Simulation summary

Crystal  Functional  Slope of SFE versus solute concentration [mJ/m² per at.%]  Stacking fault energy (SFE) of the pure host [mJ/m²]  Solute relaxation volume [Å^3]
Ru(Ni) solid solution  DFT (r2SCAN)  -22.198  702.062  -2.390